[DFT-HSE06] Al2SbP (I-42d): net magnetic moment μ = 0.0 μB per atom
[HSE06+D3] TaI2Br2 (Immm): cell volume per atom = 31 Å3/atom
[Boltzmann equation in the hybrid HSE06, with Zn's mass set to 24.3] Mg2ZnS3 (Cmc21), temperature: 300, mass of: Zn, mass: 24.3: wave-like tunneling fraction of κL at 300 K from the HSE06 Boltzmann transport equation with one element's atomic mass altered = 1.00 %, four-phonon scattering fraction for heat-carrying phonons at 300 K (BTE, HSE06, one element's mass changed) = 14.0 %, 50% heat accumulation mean free path Λ50 at 300 K from the Boltzmann transport equation (HSE06, mass substitution on one element) = 84.4 nm, κL along a at 300 K (HSE06 BTE, one element's mass changed) = 26.98 W/(m K), κL along b at 300 K (BTE, HSE06, one element's mass modified) = 29.46 W/(m K), κph parallel to c at 300 K from the Peierls–Boltzmann equation at the HSE06 level, with one element assigned a different mass = 29.28 W/(m K)
[DFT-HSE06] G-lanthanum disilicate: computed band gap Eg = 6.9 eV
[Boltzmann equation in the hybrid HSE06] MgHgTe2 (R3m): relative coherence contribution to the lattice thermal conductivity at 300 K (BTE, HSE06) = 3.00 %, κL anisotropy (max/min) at 300 K from the HSE06 phonon BTE = 1.39, phonon thermal conductivity κph in the direction where it is lowest, from the Boltzmann equation with HSE06 at 300 K = 2.01 W/(m K), average phonon linewidth-to-frequency ratio at 300 K from the Boltzmann transport equation with HSE06 = 4.00 %, HSE06 lattice thermal conductivity κ_lat at 300 K, averaged over x, y and z = 2.5 W/(m K)
[DFT-r2SCAN] LaRuSi2 (P21/m): formation energy from the elements = -0.9 eV per atom
[DFT-PBEsol] Ba3Au4Sn4 (Immm): cell volume per atom = 28 Å3/atom
[DFT-HSE06] Sr6YGa(BO3)6 (R-3), temperature: 300: lattice thermal conductivity along the c axis at 300 K (BTE, HSE06) = 1.87 W/(m K)
[DFT-r2SCAN] Sc3HfSi8 (Pmm2), (113) face: E_surf = 1.5 J m⁻²
[DFT-r2SCAN] CrAu4 (I4/m): net magnetic moment μ = 0.0 μB per atom
[DFT-r2SCAN] Zn2SbI (I-42d): shear elastic modulus = 15 GPa, E = 38 GPa
[DFT-r2SCAN] CdZn4Se4S (Imm2): crystal density = 5.17 g/cm3, signed distance to the hull of all other phases (positive above) = 13 meV/atom, cohesive energy per atom = 2.85 eV per atom
[r2SCAN+rVV10] Bi5Se5S2 (C2/m), (101) surface: E_vac − EF = 4.3 eV
[DFT-r2SCAN] Li2CuCoO4 (Imma): cell volume per atom = 8 Å3/atom
[r2SCAN, harmonic] Ag6MnTaSe8 (F-43m): lowest zone-centre optical mode frequency calculated with r2SCAN (negative if imaginary) = 21 cm^-1, maximum Γ-point phonon frequency ω_max (r²SCAN, no non-analytic term correction) = 265 cm^-1, r2SCAN frequency of the softest cell-doubling mode (imaginary shown as negative) = 16 cm^-1, frequency of the most unstable phonon mode from r2SCAN (negative, or 0 if all modes are stable) = 0 cm^-1, upper limit of the r2SCAN phonon spectrum = 265 cm^-1, average phonon frequency (r2SCAN) = 127 cm^-1
[DFT-HSE06] epsilon-bismuth(III) oxide (Pccn): computed smallest direct band-gap energy Eg,dir = 3.27 eV [lab value: Bi2O3 (β, tetragonal, P-421c): band gap = 2.58 eV]
[HSE06, on the structure from r2SCAN] HfSnO4 (P2/c): high-frequency dielectric constant (HSE06) = 4.02
[DFT-r2SCAN] Rb3ScNb2O8 (P-3m1): crystal density = 4.14 g/cm3, signed distance to the hull of all other phases (positive above) = 18 meV/atom, cohesive energy per atom = 5.80 eV per atom
[G0W0 with spin-orbit coupling] BaIn2P2 (P21/m): computed band gap Eg = 1.0 eV
[AMSET without the carriers' screening of phonons (r2SCAN's bands fitted to HSE06's, with spin-orbit coupling)] MgCd2Se2S (Cmc21): polar optical phonon (POP) fraction of intrinsic electron scattering at 900 K = 96 %, AMSET n-type PF_best/PF_worst at 900 K and the optimal doping for the best axis = 1.1, maximum n-type power factor along the best axis at 900 K (AMSET) = 4.1 μW/(cm K²), electrical conductivity at an electron concentration of 10¹⁹ cm⁻³ and 900 K (AMSET) = 61 S/cm, AMSET carrier mobility at an n-type doping level of 10¹⁹ cm⁻³ and T = 900 K = 38 cm2/V·s
[r2SCAN+rVV10] Mg2Ni2Sn (P-3m1): formation energy from the elements = -0.2 eV per atom
[Boltzmann equation in the hybrid HSE06, with Ca's mass set to 87.6] Ca4HfO6 (R-3c), temperature: 300, mass of: Ca, mass: 87.6: average κL at 300 K (HSE06 BTE, one element's mass modified) = 1.88 W/(m K), lattice thermal conductivity along the most conductive direction at 300 K from the Boltzmann transport equation (HSE06, atomic mass of one element changed) = 2.62 W/(m K), lattice thermal conductivity along the least conductive direction at 300 K (BTE, HSE06, atomic mass of one element changed) = 1.51 W/(m K), HSE06 BTE anisotropy factor of κ_lat (max/min over directions) at T = 300 K with the mass of one atomic species changed = 1.74, isotopically pure κ_lat at 300 K (orientational average, phonon BTE, HSE06, mass substitution on one element) = 1.88 W/(m K), mean relative phonon linewidth at 300 K (BTE, HSE06, one element's mass changed) = 5.67 %
[r2SCAN, of the electrons alone, at long wavelengths] Mg5Te4S (I-4m2): optical birefringence = 0.015, refraction index = 2.198
[DFT-r2SCAN] HfW7 (P4/mmm), (001) face: E_surf = 3.7 J m⁻²